When FeF2 (amorphous) is measured, the saturation moment per atom is 1.3 μB (film, approximate; saturated at high field, below 21 K, magnetization).
Task: estimate the DFT-PBEsol result for rutile-type ferrous fluoride (under biaxial strain of +1% in the (001) plane).
Answer: magnetic moment 0.00 Bohr magnetons per atom

Task: estimate the PET-OMat-S (machine-learned potential) result for HfZr3N4 (No. 187) (under biaxial strain of -0.75% in the (0001) plane).
Answer: cell volume per atom 11.9 Å³ per atom

Task: estimate the PET-MAD-S 1.6 (machine-learned potential) result for HfSiC2 (No. 156).
Answer: lowest optical phonon frequency at Γ (imaginary shown as negative) 48.69 cm^-1

Q: What does DFT-PBEsol give for Si4C3Ge (No. 38) (-1% uniaxial strain parallel to [001])?
A: The calculated E_g is 0.00 eV.

Task: estimate the DFT (r2SCAN) result for ThTi2O6 (C2/c) (+1% uniaxial strain along [010], other dimensions held).
Answer: avg. NN distance r_NN 1.962 Å, smallest first-neighbour distance of titanium 1.868 Å and longest Ti–neighbour distance in the first coordination sphere 2.030 Å

Task: estimate the vdW-DF-cx result for InGaAs2 (No. 166).
Answer: cell volume per atom 21.4 Å³ per atom

Task: estimate the RPBE result for YMoSi (No. 129).
Answer: lowest optical phonon frequency at Γ (imaginary shown as negative) 123.5 cm^-1

In experiments on unstrained SiO2 (quartz, P3121), the band gap is 9.0 eV (approximate).
Q: What does HSE03 give for α-quartz silicon dioxide (under biaxial strain of +3% in the (11-20) plane)?
A: The calculated E_g is 6.98 eV.

Q: What does PBE0@PBE give for ZnSO4 (anhydrous zinc sulfate) (No. 216)?
A: The calculated E_g is 7.27 eV.

Q: What does DFT-PBE give for Li2Al2SiGe3O12 (No. 1) (-0.8% uniaxial strain parallel to [100])?
A: The longest Ge–neighbour distance in the first coordination sphere is 1.789 Å and the strain averaged over the two transverse directions is 0.259 %.

Q: What does PBE+D3(BJ) give for Hf2Br3Cl3 (No. 8) (under biaxial strain of +1% in the (001) plane)?
A: The electronic DOS in a window of about ±0.2 eV centered on the Fermi energy is 0.686 states/eV per atom, the strain energy per atom is 1.183 meV/atom and the average in-plane stress (tensile positive) is 0.778 GPa.

Experiment gives SrO (Fm-3m) a smallest direct gap of 5.79 eV (NaCl structure, 2 K, at X).
Q: What does B3LYP give for rock-salt strontia?
A: The calculated direct band gap is 5.435 eV.

As measured, unstrained AlPO4 (phase not stated) has an optical gap of 8.1 eV.
Task: estimate the GW (G0W0@PBE) result for AlPO4 (aluminum orthophosphate) (No. 82) (under biaxial strain of +1% in the (001) plane).
Answer: calculated E_g 9.01 eV

Task: estimate the DFT-PBE result for RhCo (No. 221).
Answer: cell volume per atom 13.1 Å³ per atom

Task: estimate the PBE+D3(BJ) result for Ti4S5Se3 (No. 156) (ordering with P3m1 symmetry, 10% of pairs unlike).
Answer: cell volume per atom 19.4 Å³ per atom

Q: What does DFT-PBE give for Pt6PbSi2 (P-62m)?
A: The electronic DOS in a window of about ±0.2 eV centered on the Fermi energy is 0.219 states/eV per atom.